formula	space group	system	functional	result
Ir3Co13	No. 35	-	BEEF-vdW	N(E) within ~0.4 eV of EF 1.099 states/eV per atom; spin polarization near EF -26.30 %; largest local magnetic moment (spin contribution) 1.730 μB
TiSnS2Se2	No. 8	-0.8% uniaxial strain along [010]	TM	N(E) within ~0.2 eV of EF 0.208 states/eV per atom